First-principles data

* Ir(111)-(2×2)-O (θ = 1/4, fcc sites), surface Ir atom (bonded to O and 9 Ir, and to N of the adsorbate; 1.0 Å below the adsorbate-free surface's top heavy atom) beside intact adsorbed NH2, coverage 0.98 per nm²: PBEsol ΔSCF on r2SCAN+rVV10 geometries Fermi-referenced Ir 4f7/2 XPS binding energy calibrated to a single measured peak 60.95 eV, EB(Ir 4f7/2) − EB(substrate Ir 4f7/2) 0.14 eV